First-principles data

1. amorphous In-Zn oxide (In:Zn = 1:5), O atom (neighbours Zn at 2.00 Å (which has 4 O), Zn at 2.00 Å (3 O), Zn at 2.14 Å (4 O), In at 2.22 Å (6 O); 3.25 Å from the defect) at an O vacancy (charge 0; the missing O was bonded to 4 Zn; nearest metals Zn at 1.6 Å, Zn at 1.8 Å, Zn at 1.8 Å, Zn at 2.2 Å and Zn at 2.7 Å): r2SCAN with a full core hole (remark: such values missed their lab check; a learned potential made the glass; it may ionize in a larger cell) ΔE_onset (O K-edge XAS, relative to the same atom without the defect) -0.07 eV, E_centroid(with defect) − E_centroid(without defect) for the same atom's O K-edge absorption 0.11 eV
2. amorphous Ga-Zn mixed oxide with a molar Ga-to-Zn ratio of 1:5, Zn atom (neighbours O at 1.95, 1.96 and 1.97 Å; nearest metal Ga at 2.68 Å; 4.86 Å from the defect) at an O vacancy holding one H (charge 0; as H on metal; the missing O was bonded to 1 Ga and 2 Zn; nearest metals Zn at 1.8 Å, Zn at 2.1 Å, Zn at 2.7 Å, Ga at 2.7 Å and Zn at 2.8 Å): HSE06 on r2SCAN geometries (remark: not checked against measurements; a learned potential made the glass; the isotropic part lacks core polarization; this form is never the stable one in HSE06) a_iso(⁶⁷Zn) 269 MHz, principal value of A(⁶⁷Zn) with the smallest magnitude 258 MHz, intermediate-magnitude principal component of the zinc-67 hyperfine interaction 259 MHz, principal ⁶⁷Zn HFCC (largest in magnitude) 290 MHz
3. ordered Hf₀.₅Zr₀.₅O₂ (Pc, monoclinic), Al(Zr)-Si(Hf) complex, polar orthorhombic phase, Hf and Zr in alternate (001) planes, charge 0, spin 1/2, about C1 symmetry, nucleus: O with 1 Si at 1.86 Å, 1 Hf at 2.10 Å and 1 Zr at 2.25 Å, 2.23 Å from the atom with the most spin: r2SCAN on HSE06 geometries (remark: a lower, rearranged state exists) ¹⁷O NQCC -3.11 MHz, local spin population from Voronoi analysis 0.256 electrons
4. V_O defect in the vicinity of the interface between Al₂O₃ and the As-terminated (001) surface of In₀.₅Ga₀.₅As, 1.8 Å into the amorphous Al2O3 from interface 1, the upper As-terminated (001) face of In0.5Ga0.5As against Al2O3, total charge +2, reaction: H in the O vacancy + H on a nearby anion → the vacancy + H2: HISS (remark: one path at one site in one model; the H2 is bound to the site; not checked against measurements) activation energy of the reverse reaction 0.38 eV